{"compound": "gaseous FeH2(CO)4⁺", "system": "quartet, rearranged, cation of: tetracarbonyldihydridoiron", "method": "ωB97X-D3(BJ)", "remark": "a ground state's spin is unsure", "shortest Fe–H distance [angstrom]": 3.426, "shortest Fe–C distance [angstrom]": 2.002}
{"compound": "gaseous FeH2(CO)2⁺", "system": "quartet, rearranged, cation of: dicarbonyldihydridoiron", "method": "ωB97X-D3(BJ)", "shortest Fe–H distance [angstrom]": 3.481, "shortest Fe–C distance [angstrom]": 1.902}